First-principles data

[r2SCAN] orthorhombic ScPt2Si in Cmcm, (1 1 0) surface plane: work function Φ = 3.07 eV
[r2SCAN] SmPt2Si2 in P4/nmm, (112) surface: work function Φ = 4.14 eV